Calculated properties

B trapped at a vacancy of Hf in HfC (Fm-3m) (B next to 4 C, host C displaced off the lattice sites) was studied in PBEsol on rescaled r2SCAN geometries (remark: not checked against measurements; the lone vacancy reconstructs, with host C displaced off the lattice sites), where its binding energy of interstitial B to the vacancy (positive if they attract, without zero-point energy) equals 5.19 eV and its binding energy of interstitial B to the vacancy (positive if they attract, with zero-point energy from r2SCAN) equals 5.22 eV.

Within DFT (r2SCAN), B bound to the Nb vacancy in NbAl3 (I4/mmm) (B coordinated by 4 Al and 1 Nb) (remark: not checked against measurements; a site further from the vacancy may bind it more) is found to have a binding energy of interstitial B to the vacancy (positive if they attract, without zero-point energy) of -0.24 eV and a binding energy of interstitial B to the vacancy (positive if they attract, with zero-point energy) of -0.20 eV.